Simulation summary

* monoclinic Na₃FeO₃ (P2₁/c): r2SCAN+SOC magnetic anisotropy constant 0.011 MJ/m³, magnetic anisotropy energy 0.0066 meV per magnetic atom